| crystal | system | functional | remark | theoretical mean energy of the second-lowest Pb p level in the gap (above the valence band edge) [eV] | theoretical bottom of the second-lowest Pb p level in the gap (above the valence band edge) [eV] | theoretical top of the second-lowest Pb p level in the gap (above the valence band edge) [eV] | filling of the second-lowest Pb p level in the gap [%] | share on Pb of the second-lowest Pb p level in the gap [%] |
|---|---|---|---|---|---|---|---|---|
| heavily Pb-doped 4H-SiC (P6_3mc) with 6.25% substitution on the C sublattice (3.0×10²¹ cm⁻³) | periodic supercell, dopant charge state q = 0, h site next to 4 Si, undoped r2SCAN cell parameters, site point group 3m, SOC not included | LAK on r2SCAN geometries | not checked against measurements; the structure may be peculiar to so small a cell; another form is close in energy, and other methods may prefer it; the doped cell is a semimetal | 2.84 | 2.63 | 3.06 | 14 | 37 |